Simulation summary

Crystal	Space group	Case	Theory	Remark	Result
Ag3 Na1 O14 Te4	C2/m, monoclinic	-	DFT-PBEsol	-	energy of mixing from Ag2Te2O7 and Na2Te2O7 in the Imma structure -1.498 meV/atom
TaVB4 (tantalum vanadium boride)	P6/mmm, hexagonal	(11-20) surface plane, slab thickness = 4.6 Å	DFT-HSE06	-	density of states within about 0.2 eV of the Fermi level 0.294 states/eV per atom
intermetallic V6W5Mo	Immm, orthorhombic	(0 0 1) surface plane, slab thickness = 6.4 Å	DFT-r2SCAN	-	work function 4.91 eV
intermetallic Pd3CuZn	Cmcm, orthorhombic	(0 1 0) surface plane, slab thickness = 8.3 Å	DFT-r2SCAN	doubtful	work function 4.83 eV
intermetallic MgSc5Ir4	P4/mmm, tetragonal	(1 1 0) surface plane, slab thickness = 8.9 Å	DFT-HSE06	-	calculated band gap 0.00 eV
BeCdZn2S4	Cm	-	r²SCAN+D4	-	formation energy -0.99 eV per atom
intermetallic MgZr	P4/nmm, tetragonal	(0 0 1) surface plane, slab thickness = 9.5 Å	DFT-r2SCAN	-	density of states within about 0.2 eV of the Fermi level 1.203 states/eV per atom
Pd3Te2 (palladium telluride)	Ibam, orthorhombic	(0 1 0) surface plane, slab thickness = 5.5 Å	DFT-PBEsol	-	work function 4.60 eV